| Crystal | Symmetry | Case | Theory | Calculated E$_g$^dir [eV] | measured |
|---|---|---|---|---|---|
| wurtzite-derived Mg$_2$SbN$_3$ | - | - | HSE12 | 3.157 | - |
| PdSeICl | P$\bar{1}$, triclinic | 2D form, 1 monolayer | rev-vdW-DF2 | 1.114 | - |
| ordered Mg$_{0.5}$Hg$_{0.25}$Zn$_{0.25}$Te(11$\bar{2}$0) slab | P3m1, trigonal | 6.7 Å thick | HSEsol | 2.579 | - |
| Sn$_2$MgAs$_2$(11$\bar{2}$0) slab | R$\bar{3}$m, rhombohedral | 4.0 Å thick | HSE06 | 0.397 | - |
| Ga2 S1 Se1 Te1 | Cm | (010) surface plane, 5.8 Å film | LDA | 1.675 | - |
| AuInTe2 | Pccm | sheet, 2 layers | HSE06+D3 | 2.310 | - |
| CdSnWO6 | P42nm | - | HSE06 | 3.684 | - |
| ordered CuIn$_{0.5}$Al$_{0.5}$Te$_2$ | I$\bar{4}$, tetragonal | - | r2SCAN+D4 | 1.001 | - |
| AgCl(100) slab | P4$_2$/mnm, tetragonal | 3.5 Å thick | LDA | 1.612 | bulk AgCl (Fm-3m): smallest direct gap = 5.15 eV (single crystal, direct transition at zone centre) |
| TlCsTeSe$_2$(010) slab | C2/m, monoclinic | 5.4 Å thick | HSE06 | 2.080 | - |
| PtSn$_2$Hf$_2$Se$_{10}$ | Cm, monoclinic | 2D form, 2 ML | HISS+SOC | 1.823 | - |
| ZnAg$_2$SiO$_4$(100) slab | I$\bar{4}$, tetragonal | 4.9 Å thick | r²SCAN | 2.292 | - |